{"compound": "the gas-phase dissociative ionization e⁻ + TeMe2 → TeMe + CH3⁺ + 2 e⁻", "method": "ωB97M-V//ωB97X-D3(BJ)", "remark": "not checked against measurements", "thermochemical onset at 0 K [eV]": 11.92}